ωB97M-V//ωB97X-D3(BJ) predicts that the gas-phase dissociative electron attachment e⁻ + GaS → Ga⁻ + S (remark: not checked against measurements; an atom's spin-orbit lowering may be too small) has a thermochemical threshold energy at 0 K of 3.33 eV.